| crystal | symmetry | system | method | remark | result | lab value |
|---|---|---|---|---|---|---|
| BaLaTi₂C₅ | P4/mmm | - | SCAN | - | theoretical VBM–CBM gap 0.0 eV | - |
| As₂WTe₃ | P3̄m1 | - | MS0 | doubtful: it includes the strain energy of another functional's geometry | formation energy from the elements 0.4 eV per atom | - |
| Lu₂Co₂O₃Se₂ | I4/mmm | - | DFT (PBEsol) | not the ground state | lowest zone-center optical phonon frequency (negative if imaginary) -96.72 cm⁻¹ | - |
| zinc-blende ZnTe | - | strained +1.12% in shear between [110] and [001] | DFT (PBEsol) | - | m_e* 0.08 m_0 | unstrained ZnTe (F-43m): electron mass 0.12 m_e (weighted average over directions) |